DFT results

formula & space group & case & functional & remark & defect formation energy [eV] \\
\hline
Ba7Sb4O & C2/m & neutral point defect V_Sb (8-fold site), 36-atom supercell, referenced to the pure elements & r2SCAN & - & 4.03 \\
intermetallic PtNi4CuAl6 & P4mm & neutral point defect V_Ni (site 3 of 4), 24-atom supercell, referenced to the pure elements & mBEEF & doubtful: it includes the strain energy of another functional's geometry & 1.38 \\
Nb4ZnSnC2 & P-6m2 & neutral C vacancy, 32-atom cell, from the pure elements & PET-OMAD-S (machine-learned potential) & - & 2.58 \\
Zr2FeSi2 (zirconium iron silicide) & C2/m & neutral point defect Fe_Si (9-fold site), 30-atom supercell, referenced to the pure elements & r2SCAN+rVV10 & - & 2.46 \\
FeGe3 (iron germanide) & P-1 & neutral point defect V_Ge (site 3 of 3), 32-atom host supercell, Fe-rich regime & MACE-MPA-0 (machine-learned potential) & - & 0.91 \\
CsK2Br3 & Immm & neutral Br vacancy (site 2 of 2), 30-atom cell, from the pure elements & PET-OMat-S (machine-learned potential) & - & 3.65 \\
α-Sr2CuB2O6 & - & neutral point defect Cu_Sr, 44-atom supercell, referenced to the pure elements & SevenNet-l3i5 (machine-learned potential) & - & 6.57 \\
intermetallic Co3NiAl4 & P4/mmm & neutral point defect V_Al (next to 8 Co), 32-atom supercell, referenced to the pure elements & PBEsol & - & 3.46 \\
Cs2BaSn2S4 (cesium barium tin sulfide) & C2/m & neutral point defect V_Cs, 27-atom supercell, referenced to the pure elements & HSE06 & doubtful: it includes the strain energy of another functional's geometry & 2.13 \\
Cd3HgZn3S7 & R3m & neutral Cd vacancy (site 2 of 3), 42-atom cell, from the pure elements & SevenNet-0 (machine-learned potential) & - & 2.94 \\
Hf4TaC3N2 & Cm & neutral point defect V_N (next to 4 Hf and 2 Ta), 30-atom supercell, referenced to the pure elements & PET-OMat-S (machine-learned potential) & - & 2.76 \\
intermetallic Ba2Au3AgGa4 & P-4m2 & neutral point defect V_Ba, 30-atom supercell, referenced to the pure elements & MACE-MPA-0 (machine-learned potential) & - & 2.79 \\
NbRuNiAl & I-4m2 & neutral Al-on-Ni antisite, 32-atom cell, from the pure elements & r2SCAN & - & 0.20 \\
intermetallic SrCa2Pd2 & P4/mbm & neutral point defect V_Pd, 30-atom supercell, referenced to the pure elements & HSE06 & doubtful: it includes the strain energy of another functional's geometry & 1.66 \\
Y4GaAsS2 & P2/m & neutral point defect Ga_S (site 1 of 2), 32-atom supercell, referenced to the pure elements & HSE06 & doubtful: it includes the strain energy of another functional's geometry & 4.05 \\
O3-sodium titanium disulfide & R-3m & neutral point defect V_Ti, 28-atom supercell, referenced to the pure elements & AM05 & doubtful: it includes the strain energy of another functional's geometry & 3.04 \\
Ca2Cu6P5 (calcium copper phosphide) & I4/mmm & neutral point defect V_P (site 1 of 3), 26-atom supercell, referenced to the pure elements & r2SCAN & - & 1.71 \\
HfSnPt2S8 (hafnium tin platinum sulfide) & P1 & neutral point defect S_i, 24-atom supercell, referenced to the pure elements & rVV10 & - & 1.20 \\
Zn4S3Te & Cm & neutral Te vacancy (site 1 of 2), 32-atom cell, from the pure elements & r2SCAN & - & 2.84 \\
indium bismuthide (InBi) & I4/m & neutral point defect H_i, 24-atom host supercell, In-rich regime & HSE06 & doubtful: it includes the strain energy of another functional's geometry & 0.66 \\
CaNi8 & I4/mmm & neutral H interstitial, 27-atom cell, from the pure elements & PBEsol & - & -0.39 \\
intermetallic Sr5Au2Ga & Fmmm & neutral point defect V_Sr (9-fold site), 32-atom supercell, referenced to the pure elements & r2SCAN+D3(BJ)-ATM & doubtful: it includes the strain energy of another functional's geometry & 1.58 \\
intermetallic ZrRhAl2 & P4/mmm & neutral point defect V_Al, 32-atom supercell, referenced to the pure elements & PET-OMat-S (machine-learned potential) & - & 2.52 \\
InGaAl2Sb4 (indium gallium aluminum antimonide) & Amm2 & neutral point defect Cu_i, 32-atom supercell, referenced to the pure elements & PBEsol & - & 1.42 \\